First-principles data

SnGaBaSb$_{3}$ in P2$_{1}$/m, #11, v$_{\mathrm{Sb}}^{0}$ (next to 2 Ba, 3 Ga and 1 Sn), supercell size: 24 atoms / r²SCAN+SOC / density of states within about 0.4 eV of the Fermi level 0.337 states/eV per atom
HfSc$_{2}$S$_{4}$ in Cmmm, #65, v$_{\mathrm{Sc}}^{0}$, supercell size: 28 atoms / r²SCAN / density of states within about 0.4 eV of the Fermi level 0.339 states/eV per atom
AlCo$_{2}$Si$_{2}$ in P$\bar{3}$m1, #164, Be$_{\mathrm{Si}}$, with 25% beryllium / GGA-PBEsol / density of states within about 0.4 eV of the Fermi level 0.593 states/eV per atom
VTi$_{3}$Si$_{8}$ in C2, #5 / HSE / density of states within about 0.4 eV of the Fermi level 0.245 states/eV per atom
Sc$_{8}$C$_{3}$O in R$\bar{3}$m, #166, Zr$_{\mathrm{Sc}}$ (next to 3 C), 1 of 16 replaced / HSE / density of states within about 0.4 eV of the Fermi level 0.452 states/eV per atom
Ni$_{11}$Pt$_{2}$CoMn$_{2}$ in Pmmm, #47 / r²SCAN / density of states within about 0.4 eV of the Fermi level 0.896 states/eV per atom / spin polarisation near the Fermi level -61.53 % / largest spin moment on one atom 3.737 μB
YB in R-3m, neutral Y interstitial, 28-atom cell / AM05 / density of states within about 0.4 eV of the Fermi level 0.635 states/eV per atom
NiZr$_{3}$ in Cmcm, #63 / r²SCAN / density of states within about 0.4 eV of the Fermi level 1.044 states/eV per atom